formula	system	functional	remark	result
interstitial oxygen near the interface between amorphous HfO2 and the underlying amorphous SiO2	located 1.0 Å from interface 2 within a-HfO2, at q = +2 bonded to 2 Hf + 1 O, at q = -2 bonded to 2 Hf + 1 Si	TASK	one site in one model; one charge is only metastable; the glass itself may hold the carrier; the defect moves or rebonds away from this site; the same calculation in HSE06 missed its lab check	transition level above valence band of amorphous HfO2 (+1/0) -0.31 eV
Al on Hf's site near the interface of amorphous HfO2 on amorphous Al2O3	5.5 Å into the amorphous HfO2 from interface 2, at a site bonded to 6 O	HISS	one site in one model; involves a charge at which the stack's own anions bond to each other; the same calculation in HSE06 missed its lab check	transition level above valence band of amorphous HfO2 (+1/-1) 1.60 eV